Simulation summary

[HSE06 + spin-orbit coupling] Al0.5625Ga0.4375As0.9375Sb0.0625/GaAs0.875Sb0.125 on InP(001): electron barrier from the first layer into the second = -0.535 eV, hole barrier from the first layer into the second = -0.342 eV, calculated first layer's gap = 1.45 eV, calculated second layer's gap = 0.569 eV
[r2SCAN+rVV10] KBr(100) [Fm3̄m] on top of CuPN₂(101) [I4̄2d]: work of separation = 0.864 J/m², shortest distance across = 2.35 Å, interface dipole = -0.685 eV